DFT results

Formula, Symmetry, System, Functional, Result
Cd₂HgTe₃ (010) surface, "Cc, No. 9", 13.8 Å film, HISS, calculated smallest direct gap 1.853 eV
WMoS3Se, Pm, -, rev-vdW-DF2, calculated smallest direct gap 1.542 eV
Pb₄CdS₅ (001) surface, "I4/m, No. 87", 5.9 Å film, HISS, calculated smallest direct gap 2.767 eV
Cd₃ZnS₃Se, "Cm, No. 8", -, HSE, calculated smallest direct gap 1.951 eV
NaBeP (112̄0) surface, "P6̄m2, No. 187", 3.7 Å film, SCAN, calculated smallest direct gap 1.530 eV
Ga5N2PAs2, R3m, "(11-20) surface, 7.3 Å film", HSE, calculated smallest direct gap 1.671 eV
Li₄ZnN₂ (112̄0) surface, "R3̄m, No. 166", 5.4 Å film, HSE, calculated smallest direct gap 2.003 eV
ordered WS₁.₅Te₀.₅, "C2/m, No. 12", -, HISS, calculated smallest direct gap 1.916 eV; hole mass (harmonic mean over directions) 0.685 m_e